Computed values

Formula & System & Functional & Remark & Result \\
\hline
aqueous equilibrium [MoO4]²⁻ + HF + H2O ⇌ [MoO3F(OH)(H2O)]²⁻ & - & r²SCAN-D4/SMD//B3LYP-D4 with 12 explicit outer waters & not checked against measurements, and ωB97M-V/SMD's mean absolute error on binding constants is 1.8 log units & logarithm of the equilibrium constant (log_10 K) at 25 °C -4.2 \\
the aqueous equilibrium [SiO2(OH)2]²⁻ + C2H5NO2 ⇌ [SiO(C2H3NO2)(OH)2]²⁻ + H2O & ligand, in any protonation state: acetohydroxamate & LC-ωPBE-D3(BJ)/SMD//B3LYP-D4 with no outer waters & not checked against measurements, and ωB97M-V/SMD's mean absolute error on binding constants is 8.1 log units & logarithm of the equilibrium constant (log_10 K) at 25 °C 3.3 \\
the aqueous equilibrium [VO2(H2O)4]⁺ + C2H4O2 ⇌ [VO2(C2H4O2)(H2O)3]⁺ + H2O & ligand, in any protonation state: acetate & ωB97M-V/SMD//B3LYP-D4 with 12 explicit outer waters & not checked against measurements, and ωB97M-V/SMD's mean absolute error on binding constants is 1.8 log units & logarithm of the equilibrium constant (log_10 K) at 25 °C -0.7; standard Gibbs energy of reaction (ΔrG°) at 25 °C 3.8 kJ mol⁻¹ \\
formation of [Ge(HO2)(OH)5]²⁻ from [Ge(OH)6]²⁻ and H2O2 in aqueous solution with release of H2O & ligand, in any protonation state: peroxide & ωB97M-V/SMD//B3LYP-D4 with no outer waters & not checked against measurements, and ωB97M-V/SMD's mean absolute error on binding constants is 8.1 log units & logarithm of the equilibrium constant (log_10 K) at 25 °C 3.7; standard Gibbs energy of reaction (ΔrG°) at 25 °C -21.1 kJ mol⁻¹ \\
complexation of aqueous [Zr(OH)4(H2O)2] by C3H6O3 to form [Zr(C3H4O3)(OH)2(H2O)3] with loss of H2O & ligand, in any protonation state: L-lactate & r²SCAN-D4/SMD//B3LYP-D4 with 12 explicit outer waters & not checked against measurements, and ωB97M-V/SMD's mean absolute error on binding constants is 1.8 log units & logarithm of the equilibrium constant (log_10 K) at 25 °C 8.8 \\
formation of [WO2(HPO4)(H2PO4)(OH)(H2O)]²⁻ from [WO2(HPO4)(OH)2(H2O)]²⁻ and H3PO4 in aqueous solution with release of H2O & ligand, in any protonation state: phosphate & ωB97M-V/C-PCM//B3LYP-D4 with no outer waters & not checked against measurements, and ωB97M-V/SMD's mean absolute error on binding constants is 8.1 log units & logarithm of the equilibrium constant (log_10 K) at 25 °C 10.7 \\
the aqueous equilibrium [MoO(OH)3(H2O)] + Cl⁻ + H⁺ ⇌ [MoOCl(OH)2(H2O)2] & - & PBE0-D3(BJ)/SMD//B3LYP-D4 with 12 explicit outer waters & not checked against measurements, and ωB97M-V/SMD's mean absolute error on binding constants is 1.8 log units & logarithm of the equilibrium constant (log_10 K) at 25 °C -0.8 \\
complexation of aqueous [B(OH)3] by C6H8O7 to form [B(C6H6O7)(OH)(H2O)] with loss of H2O & ligand, in any protonation state: citrate & r²SCAN-D4/SMD//B3LYP-D4 with 12 explicit outer waters & not checked against measurements, and ωB97M-V/SMD's mean absolute error on binding constants is 1.8 log units & logarithm of the equilibrium constant (log_10 K) at 25 °C 1.4 \\